Simulation summary

r2SCAN predicts that a neutral vacant Nb site in strontium iron niobate (Sr₂FeNbO₆) [P2₁/c, #14] (40-site supercell) (remark: not the ground state) has a net magnetic moment of the simulation cell (spin only) of 15 Bohr magnetons and a maximum site-projected spin moment of 3.719 Bohr magnetons.